DFT-HSE06 gives a 2D sheet of Nb2Se6Ti a work function of 5.15 eV.
DFT-r2SCAN gives a neutral yttrium-on-gold antisite (next to 6 Au and 8 Y) in Au5InY4 (P4/mmm, #123) (40-atom supercell) (remark: doubtful: the average over energy may be far from the value at the Fermi level itself, and can even change the other way) a DOS near E_F (about ±0.4 eV) of 0.606 states/eV per atom.
DFT-HSE06 gives AgCs2I6La(10-10) surface (P-3m1, #164) (thickness t = 7.2 Å) a CBM depth below vacuum of 2.08 eV.
DFT-HSE06 predicts that Pt substituting for Rh in RhTaO4 (P2/c) (1 in 4) (remark: doubtful: it includes the strain energy of another functional's geometry) has a substitutional energy of 2.76 eV.
HSE06+SOC gives Pb3TiO5 (P21) a theoretical largest energy gap near the Fermi level of 3.510 eV and a theoretical energy of the lowest unoccupied state relative to the highest occupied state of 3.510 eV.
DFT-PBEsol gives I5In2Tl3 (C2/m, #12) a shear modulus (VRH average) of 7.30 GPa, a Young's modulus (Voigt–Reuss–Hill average) of 19.29 GPa, a Poisson's ratio (Hill) of 0.321, a longitudinal sound speed in the polycrystalline material of 2.131 km s⁻¹ and a transverse wave speed c_T in a polycrystalline solid of 1.094 km s⁻¹.
vdW-DF3-opt1 gives AuIn2Sc3(110) surface (P4/mmm, #123) (thickness t = 9.4 Å) (remark: doubtful) a DOS near E_F (about ±0.2 eV) of 0.984 states/eV per atom.
DFT-HSE06 gives Fe4Hf5Mn(110) surface (P4/mmm, #123) (thickness t = 8.8 Å) a net spin moment of 0.62 μ_B/atom.
r2SCAN+rVV10 predicts that Cl substituting for S (site 1 of 5) in Sn3Pt2S10 (C2/m) (1 in 30) has a theoretical largest energy gap near the Fermi level of 1.423 eV and a theoretical energy of the lowest unoccupied state relative to the highest occupied state of 0.000 eV.
GW (G₀W₀@r2SCAN) predicts that SnWO5 (C2) has a theoretical largest energy gap near the Fermi level of 4.006 eV and a theoretical energy of the lowest unoccupied state relative to the highest occupied state of 4.006 eV.
DFT-PBEsol gives Bi2Ga2Sn(101) surface (I4/mmm, #139) (thickness t = 7.5 Å) a surface energy σ of 0.41 J/m^2.
r2SCAN+D3(BJ)-ATM gives a neutral scandium vacancy (site 1 of 2) in BiSbSc2Te6 (Cm, #8) (30-atom supercell) (remark: doubtful: the moment doesn't fit the electron count, so bands are partly filled on this k-mesh) a M_tot per cell of 2.778 μB and a largest local spin magnetic moment μ_spin of 0.465 μB.